## Fe5S6 (P-31c)
r²SCAN results
cell volume per atom: 13.1 Å^3/atom

## FePtPdNi5 (P4/mmm)
EAM (force field) results
cell volume per atom: 11.8 Å^3/atom

## Sn2In2Te5 (P-3m1), P-3m1 order with 29% unlike pairs
r2SCAN+rVV10 results
cell volume per atom: 31.8 Å^3/atom

## tetragonal Ba2Mo2O5P (#123)
GGA-PBEsol results
cell volume per atom: 14.3 Å^3/atom